Calculated properties

PBE0-D3(BJ)//ωB97X-D3(BJ) run on electron-induced heterolytic cleavage AlHBr → AlH⁺ + Br⁻ in the gas phase (remark: not checked against measurements) finished: minimum energy thermochemically required for the reaction at 0 K = 7.99 eV
ωB97M-V//ωB97X-D3(BJ) run on gas-phase EI fragmentation AlBr3(CO) + e⁻ → [AlBr2(CO)]⁺ + Br + 2e⁻ (remark: not checked against measurements) finished: minimum energy thermochemically required for the reaction at 0 K = 11.13 eV